| formula | symmetry | case | method | calculated band gap [eV] |
|---|---|---|---|---|
| MgYNi2Ga2(10-10) surface | P-3m1 | 14.4 Å film | vdW-DF2 | 0.00 |
| Mn2Co3PtNi2 | Cmmm | - | DFT (PBEsol) | 0.00 |
| WCoPt(010) surface | Imm2 | 9.2 Å film | DFT (PBEsol) | 0.00 |
| MgYAl | - | (10-10)-oriented film, about 9 Å thick | DFT-LDA | 0.00 |
| Ti3In3Al2(10-10) surface | P-62m | 12.8 Å film | HSE06 hybrid DFT | 0.00 |
| Nb3WMo2 | Cm | (010) surface, 4.8 Å film | HSE06 hybrid DFT | 0.00 |
| Ni3AgSn2Bi(010) surface | Cm | 4.2 Å film | DFT (PBEsol) | 0.00 |
| CsRbK4Br6 | C2/m | - | HSE06 hybrid DFT | 5.50 |